HISS run on N dangling bond (backed by three Ga) with O in place of the N near the interface of Al2O3 on GaN(0001), 1.2 Å inside GaN from interface 2, Al2O3/GaN on the (000-1) N face (remark: one site in one model; not checked against measurements) finished: passivation reaction energy (negative if exothermic) exchanging atoms with O2 molecules and N2 molecules (Fermi level at mid-gap of GaN) = -4.19 eV